Simulation summary

monoclinic HfO2(001) hydroxylated to 7.6 bridged OH groups/nm², surface Hf atom (bonded to 6 O, and to N of the adsorbate; 0.9 Å below the adsorbate-free surface's top heavy atom) beside the adsorbed product of the step O-H* + O-Hf(C5H5)(NMe2)2* → (O)2Hf(C5H5)(NMe2)* + HNMe2 (earlier: HfCp(NMe2)3 binds at O-H and loses NMe2 as HNMe2), adsorbate coverage of 0.95 per nm²
functional: r²SCAN on r²SCAN+rVV10 geometries
remark: the product may have lower forms
initial-state Bader charge of Hf (no core hole): 2.63 e
final-state Bader charge of Hf, including the core-hole charge: 2.75 e